Calculated properties

Formula; Space group; System; Method; Volume [Å³/atom]
BiInSr; #156; -; PET-OMat-S (machine-learned potential); 36.0
Mg2Ti2Pd; I4/mmm; -; PET-OMAD-S (machine-learned potential); 17.7
Ge₂ScSbSe₅; #160; -; r2SCAN+rVV10; 25.0
NaLiH₆PtO₆; #143; -; MACE-MPA-0+D3(BJ) (machine-learned potential); 8.3
Ba2CaPbS4; P2/m; -; r2SCAN+rVV10; 28.5
AuCo₄Sc; #216; -; r2SCAN; 13.3
Pb₄SSe₂Te; #160; external pressure of 6 GPa; GFN1-xTB (tight binding); 24.8
LaScNi2Al4; Amm2; -; r2SCAN; 17.8